With r2SCAN, we obtain for Ag2Ba2F2SeTe (P4mm) an isochoric specific heat at 298 K of 0.262 J/(g K).
With r2SCAN, we obtain for BaCa4Co2N4 (P4/ncc) an isochoric specific heat at 298 K of 0.494 J/(g K).
With r2SCAN, we obtain for germanium dioxide (I-4m2) an isochoric specific heat at 298 K of 0.499 J/(g K).
With r2SCAN, we obtain for spinel magnesium gallate (Fd-3m) an isochoric specific heat at 298 K of 0.564 J/(g K).
With r2SCAN, we obtain for FLa3O8Si2 (C2/c) an isochoric specific heat at 298 K of 0.413 J/(g K).
Calculations on acetic acid (C2H4O2) (Pna21) with r2SCAN+rVV10 yield an isochoric specific heat at 298 K of 1.30 J/(g K).
Calculations on SrSiO3 (Pm-3m) with r2SCAN yield an isochoric specific heat at 298 K of 0.551 J/(g K).
Calculations on Ca3MgMnO6 (R-3c) with r2SCAN+U yield an isochoric specific heat at 298 K of 0.724 J/(g K).
With r2SCAN+U+rVV10, we obtain for C4H8MnN2O6 (C2/c) an isochoric specific heat at 298 K of 1.04 J/(g K).
Calculations on AsCa4NSe (I4mm) with r2SCAN yield an isochoric specific heat at 298 K of 0.485 J/(g K).
Calculations on MgNiO6Pt2 (Cmmm) with r2SCAN+U yield an isochoric specific heat at 298 K of 0.309 J/(g K).
Calculations on AsAuSi (C2) with r2SCAN yield an isochoric specific heat at 298 K of 0.224 J/(g K).